Computed values

An O atom (bonded to 1 In, 1 Ga and 1 Zn; 3.72 Å from the defect) at interstitial H (charge +1; as a hydroxyl; nearest metals Zn at 2.5 Å, In at 2.7 Å, Ga at 3.2 Å, Ga at 3.4 Å and Zn at 3.5 Å) in amorphous InGaZnO4 of low density (5.24 g/cm³) was studied in DFT-r2SCAN (remark: such values missed their lab check; a learned potential made the glass), where its ¹⁷O C_Q equals 2.96 MHz and its quadrupolar asymmetry equals 0.49.